We ran one-shot HSE06 on r2SCAN+rVV10 orbitals and geometries on a freestanding (001)-oriented rutile TiO2 (P42/mnm) film 10 cation layers thick (2×2, N-substituted faces, 2 × (2 N in place of 3 O) on each side per 84 Å² cell) (remark: not checked against measurements) and found that its surface formation energy (mean of both faces, relative to the crystal and free NH3 and H2O at 0 K) is 3.00 J/m2, its formation energy from the clean slab per 2 N substituted for 3 O (NH3 consumed, H2O released, negative if exothermic) is 4.428 eV and its ΔIP vs. bare film (bulk VBM reference, mean of both surfaces) is 0.15 eV. We ran one-shot HSE06 on r2SCAN+rVV10 orbitals and geometries on a free-standing (101) film of 5 cation layers cut from tetragonal (P42/nmc) Hf0.5Zr0.5O2 (indexed on a 3.6 × 3.6 × 5.2 Å cell, Hf and Zr in alternate planes, with 4 × (O added as a peroxide) on each face per 45 Å² cell) (remark: not checked against measurements; it may have no barrier to the lower form; only metastable) and found that its surface formation energy (mean of both faces, relative to the crystal and free O2 at 0 K) is 2.13 J/m2 and its total energy referenced to the bulk monoclinic (P21/c) crystal and isolated O2 molecules at T = 0 K is 725.4 meV per cation.